Pt3Ag2 in P-3m1, trigonal by HSE06 hybrid DFT => theoretical band gap 0.00 eV
Ti3Ir2NiAl3 in P-62m, +1.5% biaxial strain in the (0001) plane by HSE06 hybrid DFT => theoretical band gap 0.00 eV